DFT results

## GaAs<sub>0.25</sub>Sb<sub>0.75</sub>/In<sub>0.9375</sub>Ga<sub>0.0625</sub>As heterojunction on GaSb(001)
HSE06+SOC results
CBM of In<sub>0.9375</sub>Ga<sub>0.0625</sub>As relative to GaAs<sub>0.25</sub>Sb<sub>0.75</sub>: -0.583 eV
VBM of GaAs<sub>0.25</sub>Sb<sub>0.75</sub> relative to In<sub>0.9375</sub>Ga<sub>0.0625</sub>As: 0.499 eV
calculated band gap E<sub>g</sub> of GaAs<sub>0.25</sub>Sb<sub>0.75</sub>: 0.325 eV
calculated band gap E<sub>g</sub> of In<sub>0.9375</sub>Ga<sub>0.0625</sub>As: 0.241 eV

## Ge<sub>0.90625</sub>Sn<sub>0.09375</sub>/AlP<sub>0.625</sub>Sb<sub>0.375</sub> heterojunction on Ge(110)
HSE06+SOC results
remark: this method failed a lab check: barrier for electrons
CBM of AlP<sub>0.625</sub>Sb<sub>0.375</sub> relative to Ge<sub>0.90625</sub>Sn<sub>0.09375</sub>: -0.088 eV

## In0.4375Ga0.5625Sb/In0.875Ga0.125As on GaSb(110)
HSE06+SOC results
CBM of In<sub>0.875</sub>Ga<sub>0.125</sub>As relative to In<sub>0.4375</sub>Ga<sub>0.5625</sub>Sb: -0.917 eV
calculated band gap E<sub>g</sub> of In<sub>0.875</sub>Ga<sub>0.125</sub>As: 0.177 eV

## In<sub>0.9375</sub>Al<sub>0.0625</sub>As<sub>0.375</sub>P<sub>0.625</sub>/InP heterojunction on InP(001)
HSE06+SOC results
CBM of InP relative to In<sub>0.9375</sub>Al<sub>0.0625</sub>As<sub>0.375</sub>P<sub>0.625</sub>: 0.093 eV
VBM of In<sub>0.9375</sub>Al<sub>0.0625</sub>As<sub>0.375</sub>P<sub>0.625</sub> relative to InP: 0.205 eV
calculated band gap E<sub>g</sub> of In<sub>0.9375</sub>Al<sub>0.0625</sub>As<sub>0.375</sub>P<sub>0.625</sub>: 1.086 eV
calculated band gap E<sub>g</sub> of InP: 1.384 eV

## InAs<sub>0.625</sub>P<sub>0.375</sub>/In<sub>0.5625</sub>Ga<sub>0.4375</sub>As heterojunction on InP(001)
HSE06+SOC results
CBM of In<sub>0.5625</sub>Ga<sub>0.4375</sub>As relative to InAs<sub>0.625</sub>P<sub>0.375</sub>: -0.033 eV
VBM of InAs<sub>0.625</sub>P<sub>0.375</sub> relative to In<sub>0.5625</sub>Ga<sub>0.4375</sub>As: -0.063 eV
calculated band gap E<sub>g</sub> of InAs<sub>0.625</sub>P<sub>0.375</sub>: 0.697 eV
calculated band gap E<sub>g</sub> of In<sub>0.5625</sub>Ga<sub>0.4375</sub>As: 0.601 eV

## In<sub>0.5</sub>Al<sub>0.1875</sub>Ga<sub>0.3125</sub>As<sub>0.5</sub>P<sub>0.5</sub>/In<sub>0.0625</sub>Al<sub>0.125</sub>Ga<sub>0.8125</sub>P heterojunction on GaAs(001)
HSE06+SOC results
CBM of In<sub>0.0625</sub>Al<sub>0.125</sub>Ga<sub>0.8125</sub>P relative to In<sub>0.5</sub>Al<sub>0.1875</sub>Ga<sub>0.3125</sub>As<sub>0.5</sub>P<sub>0.5</sub>: 0.006 eV
VBM of In<sub>0.5</sub>Al<sub>0.1875</sub>Ga<sub>0.3125</sub>As<sub>0.5</sub>P<sub>0.5</sub> relative to In<sub>0.0625</sub>Al<sub>0.125</sub>Ga<sub>0.8125</sub>P: 0.133 eV
calculated band gap E<sub>g</sub> of In<sub>0.5</sub>Al<sub>0.1875</sub>Ga<sub>0.3125</sub>As<sub>0.5</sub>P<sub>0.5</sub>: 1.579 eV
calculated band gap E<sub>g</sub> of In<sub>0.0625</sub>Al<sub>0.125</sub>Ga<sub>0.8125</sub>P: 1.718 eV

## GaAs<sub>0.1875</sub>Sb<sub>0.8125</sub>/GaSb heterojunction on GaAs<sub>0.1875</sub>Sb<sub>0.8125</sub>(110)
HSE06+SOC results
CBM of GaSb relative to GaAs<sub>0.1875</sub>Sb<sub>0.8125</sub>: 0.282 eV
VBM of GaAs<sub>0.1875</sub>Sb<sub>0.8125</sub> relative to GaSb: -0.169 eV
calculated band gap E<sub>g</sub> of GaAs<sub>0.1875</sub>Sb<sub>0.8125</sub>: 0.544 eV
calculated band gap E<sub>g</sub> of GaSb: 0.657 eV

## Ge/Al<sub>0.625</sub>Ga<sub>0.375</sub>P<sub>0.75</sub>Sb<sub>0.25</sub> heterojunction on Ge(110)
HSE06+SOC results
remark: this method failed a lab check: barrier for electrons
CBM of Al<sub>0.625</sub>Ga<sub>0.375</sub>P<sub>0.75</sub>Sb<sub>0.25</sub> relative to Ge: 0.062 eV